DFT results

MgInVO4 [Imma], Pb substituting for In, 1 in 4 by r²SCAN (remark: doubtful: the cell's symmetry or starting geometry may have kept it from a lower structure) -> substitution energy E<sub>sub</sub> 2.60 eV
AlMoNiTa [F-43m] by r²SCAN -> unit-cell parameter a 6.166 Å